transition-state theory on RPBE//r2SCAN+rVV10 predicts that the reaction O-BMe2* + NH3 → O-BMe(NH2)* + CH4 (co-reactant's ligand exchange; following O-H* + BMe3 → O-BMe2* + CH4; the grafted B is bonded to one O of the surface) on OH-terminated α-cristobalite SiO2(101) with 4.9 OH nm⁻² as single silanols (cell area 1.63 nm²) (remark: r2SCAN+rVV10 missed its lab check on barriers) has a decadic logarithm of the rate of passage over the barrier (s⁻¹ per empty site) starting from gas at 1 Torr and 100 °C of -15.6, a decadic logarithm of the rate of passage over the barrier (s⁻¹ per empty site) starting from gas at 1 Torr and 200 °C of -12.5, a decadic logarithm of the rate of passage over the barrier (s⁻¹ per empty site) starting from gas at 1 Torr and 300 °C of -10.4, a decadic logarithm of the rate of passage over the barrier (s⁻¹ per empty site) starting from gas at 1 Torr and 400 °C of -9.0, a log_10 k(100 °C) for barrier crossing by the adsorbed reactant (k in s⁻¹) of -8.7 and a log_10 k(200 °C) for barrier crossing by the adsorbed reactant (k in s⁻¹) of -4.4.